[r2SCAN+rVV10] InTe2 [Cmcm]: calculated band gap in the presence of spin-orbit coupling = 0.00 eV
[r2SCAN+rVV10] Ca6P2Pt [P-62m, no. 189]: interband contribution to ε2 at 0.5 eV = 1.8, interband contribution to ε2 at 0.75 eV = 2.3, interband contribution to ε2 at 1 eV = 6.6, interband contribution to ε2 at 1.25 eV = 11, interband contribution to ε2 at 1.5 eV = 13, interband contribution to ε2 at 2 eV = 9.2
[HSE06] CaInN [P4/nmm, no. 129]: calculated band gap in the presence of spin-orbit coupling = 0.00 eV
[r2SCAN] As3Ga4P [P-43m, no. 215]: gallium 4s occupation number per atom = 1.0, mean energy of the filled gallium 4s states measured from the valence band edge = -7.06 eV, gallium 4p occupation number per atom = 1.8, arsenic 4s occupation number per atom = 1.4, mean energy of the filled arsenic 4s states measured from the valence band edge = -10.99 eV, arsenic 4p occupation number per atom = 3.6
[r2SCAN shifted to the HSE06 gap] F15YZr3 [C2/c, no. 15]: long-wavelength limit of the optical refractive index n∞ = 1.55, ion-clamped dielectric constant = 2.40, n at 589 nm = 1.56, long-wavelength birefringence = 0.020, optical anisotropy Δn (589 nm) = 0.020, Abbe number = 77
[r2SCAN] CoH6LaNi [P-6m2, no. 187]: E_f = -0.4 eV per atom
[r2SCAN+rVV10] Cu3RbSe2 [P-3m1, no. 164]: average electron effective mass = 0.44 mₑ
[r2SCAN+rVV10] magnesium selenide [Pm-3n, no. 223]: electric field gradient Vzz at Mg = -1.24 ×10²¹ V/m², EFG asymmetry parameter η at the Mg site = 0.00, Mg quadrupolar coupling magnitude = 5.95 MHz, highest NQR transition frequency for Mg = 1.79 MHz, electric field gradient Vzz at Se = -3.02 ×10²¹ V/m², EFG asymmetry parameter η at the Se site = 0.00
[r2SCAN] KO9PtS2 [P-1, no. 2]: worst-axis ρ0λ = 531 ×10⁻¹⁶ Ω m², charge-current spin polarization Pj = -99 %
[r2SCAN] AlAu2Ba [P6_3/mmc, no. 194]: unscreened intraband plasma energy = 5.32 eV, minimum unscreened plasma energy over polarizations = 2.26 eV, lowest plasmon energy = 7.99 eV, localised surface plasmon Q factor (−ε1/ε2) for 633 nm light = 0.49, absorptance averaged over the solar spectrum in the opaque limit = 38 %, visible light transmission (VLT) through a 10 nm film = 45 %
[r2SCAN] CoFNa2Te2 [P-3m1, no. 164]: avg. Bader charge (Na) = 0.86 e, avg. Bader charge (Co) = 0.27 e, avg. Bader charge (Te) = -0.54 e, avg. Bader charge (F) = -0.92 e
[r2SCAN+rVV10] K2PaI8 [C2/m]: avg. Bader charge (K) = 0.84 e, avg. Bader charge (Pa) = 2.14 e, avg. Bader charge (I) = -0.48 e